DFT results

| compound | space group | case | theory | result |
|---|---|---|---|---|
| In2GaP2Sb | Imm2 | Pb substitutional on Ga, on 1 of 5 sublattice sites | SG4 | computed energy gap between occupied and unoccupied states 0.000 eV |
| La3GeSe2 | Immm | neutral La vacancy (site 2 of 2), 30-atom simulation cell | DFT (r2SCAN) | mean radial shift ⟨Δr⟩ of the defect's first neighbours (negative if inward) 0.090 Å; maximum host-atom displacement 0.101 Å |